First-principles data

When a Si₂Ge≡Ge• centre near the SiO2/relaxed Si0.5Ge0.5(001) interface (0.5 Å into the Si0.5Ge0.5 from interface 2, total charge +1, reaction: Ge-H + H on an anion → bare Ge + H2) is calculated with DFT (r2SCAN) (remark: one path at one site in one model; the same calculation in HSE06 missed its lab check), the initial state energy (EIS) with respect to the isolated neutral DB, gaseous H2 and a hole at the Si0.5Ge0.5 valence band edge is 0.40 eV, the transition state (TS) energy with the zero set at the non-interacting neutral dangling bond, gas-phase H2 and Si0.5Ge0.5 valence-band-edge hole is 0.74 eV and the energy of the reaction end point, taking the isolated charge-neutral dangling bond plus H2(g) plus a hole at the Si0.5Ge0.5 VBM as zero is 0.45 eV.